DFT results

crystal  symmetry  system  functional  remark  result
a-In–Ga–Zn–O with cation ratio In:Ga:Zn = 1:1:2  -  O atom (bonded to 1 In, 1 Ga and 2 Zn; 2.50 Å from the defect) at interstitial H (charge -1; as H on metal; nearest metals Ga at 1.7 Å, Zn at 2.2 Å, In at 2.2 Å, Zn at 2.8 Å and In at 3.1 Å)  r2SCAN  such values missed their lab check; a learned potential made the glass; usually not the lowest form at this charge  electric quadrupole coupling constant C_Q of the O-17 nucleus 2.17 MHz; EFG tensor asymmetry 0.61
cubic diamond (carbon)  -  substitutional Y impurity (YC), net spin 1 μB at charge +2 and 0 μB at charge +1  HSE06  may be a broken-symmetry spin state; the spin is unsure  mass-weighted displacement ΔQ between charge states +2 and +1 2.64 amu^½ Å; maximum atomic displacement between charge states +2 and +1 0.25 Å
Ga₂O₃ with an amorphous structure  -  Ga atom (bonded to 6 O at 1.94 to 2.19 Å), defect-free, quenched sample 6  HSE06 on r2SCAN geometries  such values missed their lab check; a learned potential made the glass  gallium-71 quadrupolar coupling C_Q 16.1 MHz
Re6 cluster on Mo(110)  -  lowest form found, unreacted with the surface  r2SCAN+rVV10  this method missed its lab check  binding energy per atom relative to isolated adatoms (positive = bound) 0.45 eV; energy cost of splitting off one atom as an isolated adatom 0.83 eV; energy per metal atom referenced to the bulk phase of the metal 1.01 eV; average binding energy per atom of the supported cluster, free-atom reference (positive = bound) 6.95 eV; binding energy relative to separate adsorbed clusters of 4 and 2 atoms (positive if bound) 1.18 eV; binding energy relative to separate adsorbed clusters of 3 and 3 atoms (positive if bound) 1.46 eV
H-saturated Si(001)-(2×1) surface  -  reaction Si(SiH3)4(g) + H* → Si(SiH3)3* + SiH4(g) (exchange with a surface group; the two bonds swap partners) at a surface Si atom, 2.36 nm² cell  r2SCAN+rVV10  -  μ_z(TS) − μ_z(initial surface) per cell with z pointing out of the surface -0.06 e Å; net Hirshfeld charge on the reacting H centre at the saddle point -0.08 e; change in outward dipole moment per cell from the pre-reaction to the post-reaction surface (any gaseous product removed) -0.01 e Å
6-layer stack of BN in Ab Bc Ca Ab Ca Ab stacking  -  sites lettered from the bottom, anions in capitals  rev-vdW-DF2  not checked against measurements  average electrostatic potential at the atoms of layer 2 relative to those of layer 1 (layers numbered from the bottom) 163.0 mV; average electrostatic potential at the atoms of layer 3 relative to those of layer 2 (layers numbered from the bottom) 143.2 mV; average electrostatic potential at the atoms of layer 4 relative to those of layer 3 (layers numbered from the bottom) 135.9 mV; average electrostatic potential at the atoms of layer 5 relative to those of layer 4 (layers numbered from the bottom) -132.0 mV; average electrostatic potential at the atoms of layer 6 relative to those of layer 5 (layers numbered from the bottom) 102.8 mV
an N dangling bond (backed by two Si) with O in place of the N near the interface of Si3N4 on the polar faces of Al0.25Ga0.75N  -  1.8 Å into the amorphous Si3N4 from interface 2, the N face, (000-1), of Al0.25Ga0.75N against Si3N4  HSE06  one site in one model; the defect moves or rebonds away from this site; this method missed its lab check  ε(0/-2) − E_VBM, Al₀.₂₅Ga₀.₇₅N 3.71 eV
excess Si atom in non-crystalline ZrB₂  -  relaxed from the largest voids, mean over sites  r2SCAN  a learned potential made the glass  Q_B(Si), relaxed site 0.29 e; V_Bader(Si) at the energy minimum 13.0 Å3; Si magnetic moment at the energy minimum 0 μ_B; first-neighbour distance of the Si atom at its local energy minimum 2.07 Å
clean RuAl(110) surface  -  ordered monolayer of the amine C10H6F17N (R-NH2 → RNH2*, R = 1H,1H,2H,2H-perfluorodecyl), 2.28 molecules per nm², 2 per cell  rev-vdW-DF2  this kind of calculation missed its lab check; r2SCAN+rVV10's magnetism here may be an artefact  coating thickness t (highest atom of the surface before coating to highest atom of the monolayer, H ignored) 10.4 Å
bare Ni(111)  -  ordered monolayer of the carboxylic acid C13H23F3O2 (R-COOH → RCOO* + ½ H2, R = 12,12,12-trifluorododecyl), 4.81 molecules per nm², 1 per cell  rev-vdW-DF2  -  number of gauche defects in the chains 0 per cell; avg. no. of bonds to substrate 2 per molecule; average adsorbate–substrate bond length d(O–Ni) 1.94 Å
a-In–Ga–Zn–O with cation ratio In:Ga:Zn = 5:1:6  -  In atom (bonded to 5 O; 4.00 Å from the defect) at an O vacancy with one H 2.5 Å away (charge -1; as H on metal; the missing O was bonded to 3 In; the metals nearest to the vacant site are In at 1.9 Å, In at 2.2 Å, In at 2.4 Å, In at 2.5 Å and Ga at 3.6 Å)  LAK on r2SCAN geometries  such values missed their lab check, which had only other elements; a learned potential made the glass; it may ionize in a larger cell; metals trap two of the electrons, and in HSE06 such forms are almost never as stable as charge +1; includes a lasting rearrangement of the glass  nuclear quadrupole interaction constant C_Q(¹¹⁵In) -173 MHz
AlClI2 adsorbed on Al-terminated NiAl(100)  -  -  r2SCAN+rVV10//rev-vdW-DF2  the same calculation in rev-vdW-DF2 missed its lab check; some starts fell apart, so it may be short-lived  adsorbate binding energy (negative = attractive) -3.20 eV; formation energy referenced to solid Al and gas-phase HCl, HI and H₂ -6.12 eV
orthorhombic molybdenum mononitride (MoN)  Pnma  Br interstitial migration, at rest Br takes a site of N and pushes that atom out  PBEsol on rescaled r2SCAN geometries  not checked against measurements; the small cell strains the interstitial, raising its energy; the small cell strains the saddle, raising its energy; one hop wasn't confirmed by a DFT saddle, so a barrier may be higher; a lower path may have been missed  migration energy for three-dimensional diffusion excluding zero-point energy 5.16 eV; migration energy E_m for three-dimensional diffusion including r2SCAN ZPE 5.15 eV
amorphous In-Ga-Zn oxide (In:Ga:Zn = 4:1:1)  -  O atom (bonded to 3 In; 2.88 Å from the defect) at an O vacancy with one H 2.5 Å away (charge -1; as H on metal; the missing O was bonded to 4 In; the metals nearest to the vacant site are In at 1.9 Å, In at 2.0 Å, In at 2.0 Å, In at 2.4 Å and In at 3.7 Å)  r2SCAN  such values missed their lab check; a learned potential made the glass; the structure isn't a minimum in HSE06; it may ionize in a larger cell; metals trap two of the electrons, and in HSE06 such forms are almost never as stable as charge +1; includes a lasting rearrangement of the glass  electric quadrupole coupling constant C_Q of the O-17 nucleus 5.51 MHz; EFG tensor asymmetry 0.28
α-quartz silica  P3₂21  substitutional P on the Si site paired with the H interstitial (P_Si–Hᵢ), net spin 1 μB at charge -1 and 0 μB at charge -2, in a metastable form at charge -2  HSE06  one charge is never the lowest (negative U); the pair isn't bound at some charges  (−2/−1) double acceptor level above the valence band 7.44 eV; (−2/−1) double acceptor level below the conduction band 0.38 eV
gallium zinc oxide (amorphous, 1 Ga per 1 Zn)  -  O atom (bonded to 1 Ga and 2 Zn at 1.83 to 1.99 Å) (the lower in coupling of 2 such), defect-free, quenched sample 7  HSE06 on r2SCAN geometries  such values missed their lab check; a learned potential made the glass  electric quadrupole coupling constant C_Q of the O-17 nucleus -3.57 MHz
GaAs(110) clean surface  -  neutral Ge atom on Ga's site, 1.35 nm² cell  HSE06-D3(BJ)//r2SCAN+rVV10  r2SCAN+rVV10 missed its lab check  E_seg (layer 6 → top layer), negative if favorable -0.98 eV; energy change on moving the atom from the sixth layer to the third layer -0.19 eV
Zr at the coincidence interface of Mo(110) with bcc Ta(110)  -  substituting on the most compressed Mo site, one solute atom per 0.63 nm², matched at 9:8 surface cells, rotated by 19.5°, Ta strained by 1.1% and 1.1%  r2SCAN  not checked against measurements; an idealized interface, with no sites tried inside the Ta; an atom of the conductor has entered the other material  ΔE_seg (bulk Mo substitutional reference, negative = exothermic segregation) 0.13 eV
cleavage of CH₂CCHN* into CH₂CCN* and H* on the Al/Cu-terminated (101) surface of θ-phase CuAl₂  -  -  harmonic transition-state theory on rev-vdW-DF2  this method missed its lab check on barriers; the surface itself rearranges  log10(k_f/s⁻¹) at 200 °C 0.1; log10(k_f/s⁻¹) at 300 °C 2.5; log10(k_f/s⁻¹) at 400 °C 4.1; 300 °C reverse rate constant per site at unit coverages, log10(k/s⁻¹) 7.2
HZO (HfZrO₄)  Pc  substitutional La on the Zr site paired with substitutional W on the Hf site (LaZr–WHf), polar orthorhombic phase, Hf and Zr in alternate (001) planes, charge -2, spin 3/2, about C1 symmetry, nucleus: O with 2 Zr at 2.01 to 2.14 Å and 1 W at 2.06 Å, 2.06 Å from the atom with the most spin  HSE06  -  ¹⁷O isotropic hyperfine coupling constant -3.91 MHz; ¹⁷O anisotropic HFCC A_aniso (A∥ = A_iso + 2A_aniso) 2.10 MHz; Voronoi spin population of the atom 0.110 electrons; local s-channel spin population (PAW-sphere projection) 0.001 electrons; p-orbital spin population in the atom's PAW sphere 0.025 electrons
aqueous conversion of [Au(C2HO4)(H2O)3]²⁺ (square planar, singlet, ligand bound by 1 carboxyl O, protonated at carboxyl O) to [Au(C2H2O4)(OH)(H2O)2]²⁺ (square planar, singlet, ligand bound by 1 carboxyl O, protonated at carboxyl O ×2)  -  balanced by liquid water; ligand, in any protonation state: oxalate  PBE0-D3(BJ)/SMD//B3LYP-D4 with no outer waters  not checked against measurements  change in standard Gibbs free energy at 25 °C 6.7 kJ mol⁻¹
indium gallium oxide (amorphous, 1 In per 2 Ga)  -  Ga atom (with a share of the trapped electrons; neighbours O at 1.85, 1.92 and 2.00 Å; nearest metal Ga at 2.46 Å; 3.93 Å from the defect) at interstitial H (charge -1; as a hydroxyl; nearest metals In at 2.5 Å, In at 2.5 Å, Ga at 2.5 Å, Ga at 2.6 Å and In at 2.6 Å)  r2SCAN  such values missed their lab check; a learned potential made the glass; metals trap two of the electrons, and in HSE06 such forms are almost never as stable as charge +1; the sign means little, as η is near 1  gallium-71 quadrupolar coupling C_Q -29.4 MHz; EFG tensor asymmetry 0.91
SiF3CH3 adsorbed on Si-terminated HfSi(210) (axes b < c < a)  -  -  detailed balance with unit sticking on rev-vdW-DF2  this method missed its lab check on binding energies  log10 of the thermal desorption rate constant k_des in s⁻¹ at 200 °C 10.6; log10 of the thermal desorption rate constant k_des in s⁻¹ at 300 °C 11.4; log10 of the thermal desorption rate constant k_des in s⁻¹ at 400 °C 12.0
m-hafnium oxide  -  substitutional In on the Hf site paired with substitutional Si on the Hf site (InHf–SiHf), charge -1  r2SCAN  such values missed their lab check  initial-state ΔBE(O 1s) vs. defect-free crystal (single atom at r = 3.0 Å from defect center) 0.14 eV; initial-state ΔBE(O 1s) vs. defect-free crystal (single atom at r = 3.1 Å from defect center) -0.70 eV; initial-state ΔBE(O 1s) vs. defect-free crystal (single atom at r = 3.3 Å from defect center) -0.14 eV; initial-state ΔBE(O 1s) vs. defect-free crystal (single atom at r = 3.6 Å from defect center) -0.95 eV; initial-state ΔBE(O 1s) vs. defect-free crystal (single atom at r = 3.8 Å from defect center) -0.46 eV; initial-state ΔBE(O 1s) vs. defect-free crystal (single atom at r = 3.9 Å from defect center) -0.15 eV